Simulation summary

| Crystal | Space group | Case | Functional | Computed band gap Eg [eV] |
|---|---|---|---|---|
| monoclinic GeSiN2O | #8 | (010) slab, 4.5 Å thick | PBE+D3(BJ) | 0.55 |